First-principles data

Si–F bond scission by OH⁻(aq) in the Si(SiH3)3–F cluster representing a halogen-etched Si surface (6 additional explicit water molecules, 1 M etchant, associative mechanism) was studied in ωB97M-V/SMD//B3LYP-D4 (remark: this method missed its lab check), where its continuum solvation part of the Gibbs energy barrier at 25 °C equals 29.1 kJ/mol, its zero-point part of the Gibbs energy barrier at 25 °C equals -0.3 kJ/mol and its thermal enthalpy part of the Gibbs energy barrier at 25 °C equals 3.5 kJ/mol.